La3Mg3TlIn2 in P-62m | r2SCAN | Tl 6p orbital occupancy per atom: 3.2 | DOS-weighted average of E − EF over occupied Tl 6p states: -1.91 eV | In 5s orbital occupancy per atom: 1.3 | DOS-weighted average of E − EF over occupied In 5s states: -5.50 eV | In 5p orbital occupancy per atom: 2.8 | DOS-weighted average of E − EF over occupied In 5p states: -1.38 eV